1. CuAu-ordered In₀.₅Ga₀.₅P [No. 115], 1 + 1 superlattice: PBEsol calculated band gap 0.9 eV [experiment: In0.5Ga0.5P (alloy, F-43m): band gap 1.9 eV (298 K, direct, disordered, lattice-matched to GaAs, spectroscopic ellipsometry)]
2. Ca₂AuP [No. 225]: SOGGA11 volume 24 Å³/atom
3. WCoIr [No. 44]: PBEsol bulk modulus 319 GPa
4. ZrNbSe4 [P2/m]: LDA volume 22 Å³/atom
5. CoRh₃O₈ [No. 166]: HSE06 calculated band gap 0.0 eV
6. Ga₂SSe₂ [No. 109]: SevenNet-l3i5 (machine-learned potential) elastic constant C11 52.03 GPa, elastic constant C12 14.81 GPa, elastic constant C13 9.37 GPa, elastic constant C33 40.62 GPa, elastic constant C44 13.86 GPa, highest zone-centre vibration of the computed cell 362.0 cm⁻¹
7. Hf₂ScN [No. 194], +1.2% uniaxial strain along [11-20]: PBEsol lowest optical phonon at the zone centre (negative if imaginary) 36.83 cm⁻¹
8. WZnAl2 [I-4m2], -1% biaxial strain in the (001) plane: SOGGA volume 14 Å³/atom